crystal	symmetry	case	functional	result	measured
Mg1 S1	P6₃mc	P63mc before relaxation	PET-OMAD-S (machine-learned potential)	Hill shear modulus 17.00 GPa; Young's modulus (Voigt–Reuss–Hill average) 46.28 GPa; energy difference ΔE with respect to the P42/mnm phase -24.36 meV/atom; Poisson's ratio νH in the Hill approximation 0.361; aggregate compressional wave velocity VP 6.140 km s⁻¹; polycrystalline shear wave velocity 2.861 km s⁻¹	-
Al1 O3 Y1	Pmc2₁	-	PET-OMat-S (machine-learned potential)	Hill shear modulus 81.75 GPa; Young's modulus (Voigt–Reuss–Hill average) 207.0 GPa; Poisson's ratio νH in the Hill approximation 0.266; aggregate compressional wave velocity VP 7.284 km s⁻¹; polycrystalline shear wave velocity 4.114 km s⁻¹; Debye temperature from elastic constants 607.6 K	Al1 O3 Y1 (perovskite structure, Pnma): longitudinal speed of sound 8.12 km/s (polycrystal), transverse speed of sound 4.57 km/s (polycrystal)